First-principles data

compound & symmetry & theory & result \\
\hline
Hf4Zn2In5 & P2/m & r²SCAN & rigidity modulus 60.4 GPa; E 152 GPa; Poisson's coefficient ν 0.25; ρ 10.5 g/cm^3; modulus of hydrostatic compression 103 GPa; elastic anisotropy index Aᵁ 0.21 \\
Y$_{2}$FeIr$_{4}$Si$_{3}$ & P$\bar{4}$m2 & r²SCAN & N(E$_{F}$) 0.43 per eV per atom \\
LaNiRhSbP & P4/nmm & r²SCAN & reflectance (λ = 450 nm) 47 %; reflectance (λ = 550 nm) 48 %; reflectance (λ = 633 nm) 51 %; reflectance (λ = 650 nm) 50 % \\
Rb2Co(H2P2O7)2·2H2O & P-1 & r2SCAN+U & site-resolved magnetic moment (Co) 2.65 μ_B \\
ZrTa$_{2}$Ga & Cmcm & r²SCAN & Zr-4d N(E$_{F}$) per eV per Zr atom 1.15; Ta-5d N(E$_{F}$) per eV per Ta atom 0.79; Ga-4s N(E$_{F}$) per eV per Ga atom 0.019; Ga-4p N(E$_{F}$) per eV per Ga atom 0.30 \\
Ba$_{5}$AgSi$_{2}$ & I4/mcm & r²SCAN & ω$_{p}$ 1.76 eV; root-mean-square Fermi velocity 2.65 ×10⁵ m/s; interconnect figure of merit ρλ 45.2 ×10⁻¹⁶ Ω m²; minimum unscreened plasma frequency 1.68 eV; maximum plasma frequency 1.90 eV; ρ × λ (best axis) 40.7 ×10⁻¹⁶ Ω m² \\
Tl$_{3}$Pb$_{2}$NbS$_{6}$ & C2/m & r2SCAN+rVV10 & electron effective mass at 15° from [101] 1.3 mₑ; m$_{e}$*[010] 1.7 mₑ; electron effective mass at 12° from [10$\bar{1}$] 1.8 mₑ \\
Sc$_{5}$P$_{2}$ & P$\bar{1}$ & r²SCAN & largest magnetic moment from the spin density integrated over an atomic sphere 0.22 μ_B \\
K$_{2}$HgSiS$_{4}$ & C2 & r2SCAN+rVV10 & convex hull distance ΔE$_{hull}$ 21 meV per atom; E$_{coh}$ 3.49 eV atom⁻¹; ρ 3.59 g/cm^3; formation energy per atom including spin-orbit coupling -1.024 eV atom⁻¹ \\
LaNi$_{4}$Al & Cmmm & r²SCAN & real dielectric function ε$_{1}$(633 nm) -7.2; ε$_{2}$ at 633 nm 19 \\
KInF$_{4}$ & Pnma & r2SCAN shifted to the HSE06 gap & refractive index along the a axis at 589 nm 1.44; index of refraction for b-polarized light (589 nm) 1.42; n (E ∥ c, λ = 589 nm) 1.42 \\
TiPd$_{6}$Au$_{5}$ & Cmmm & r²SCAN & ω$_{p}$ 4.28 eV; root-mean-square Fermi velocity 5.24 ×10⁵ m/s; interconnect figure of merit ρλ 15.5 ×10⁻¹⁶ Ω m²; minimum unscreened plasma frequency 4.10 eV; maximum plasma frequency 4.50 eV; ρ × λ (best axis) 14.4 ×10⁻¹⁶ Ω m² \\
Rb3NaAg2As2 & Pm & r2SCAN+rVV10 & mean net atomic charge of Rb from Bader analysis 0.72 e; mean net atomic charge of Na from Bader analysis 0.81 e; mean net atomic charge of Ag from Bader analysis -0.25 e; mean net atomic charge of As from Bader analysis -1.23 e \\
CoAuSb6 & C2/m & r2SCAN+rVV10 & ρ × λ (worst axis) 26.3 ×10⁻¹⁶ Ω m²; spin polarization of the current 35 % \\
K$_{2}$BaPbBi$_{2}$ & Pmc2$_{1}$ & r2SCAN+rVV10 & bulk modulus K 22 GPa \\
PdAuSe$_{4}$ & P2/m & r²SCAN & N(E$_{F}$) 0.43 per eV per atom \\
Cs$_{2}$TlWF$_{6}$ & Fm$\bar{3}$m & HSE06 & size of the largest magnetic moment inside any tungsten atomic sphere 1.49 μ_B \\
CdCON$_{2}$H$_{4}$Cl$_{2}$ & P$\bar{1}$ & r2SCAN+rVV10 & electron occupation of the 4d subshell per cadmium atom 10; centroid of the occupied Cd 4d PDOS (E$_{VBM}$ = 0) -6.67 eV; electron occupation of the 2p subshell per carbon atom 1.6; centroid of the occupied C 2p PDOS (E$_{VBM}$ = 0) -5.72 eV; electron occupation of the 2p subshell per oxygen atom 4.8; centroid of the occupied O 2p PDOS (E$_{VBM}$ = 0) -2.67 eV \\
Ba$_{2}$ScTaS$_{6}$ & R$\bar{3}$m & r²SCAN & electron effective mass 0.32 mₑ \\
CaMg$_{2}$Pt & Pnma & r²SCAN & Mg quadrupolar coupling magnitude 11.1 MHz; position of the highest-frequency peak in the magnesium NQR spectrum 3.08 MHz \\
RbKSiS$_{3}$ & C2/m & HSE06 & calculated energy gap 3.84 eV \\
HfTi$_{2}$Ni$_{3}$PdAs$_{4}$ & Pm & r²SCAN & mean net atomic charge of Hf from Bader analysis 1.70 e; mean net atomic charge of Ti from Bader analysis 1.45 e; mean net atomic charge of Ni from Bader analysis -0.17 e; mean net atomic charge of Pd from Bader analysis -0.55 e; mean net atomic charge of As from Bader analysis -0.89 e \\
RaVSe$_{3}$ & Cmc2$_{1}$ & r2SCAN+rVV10 & magnetic moment per atom 0.20 Bohr magnetons per atom \\
LiCu$_{3}$Ru$_{2}$O$_{6}$ & C2/m & r²SCAN & magnetic moment per atom 0.00 Bohr magnetons per atom \\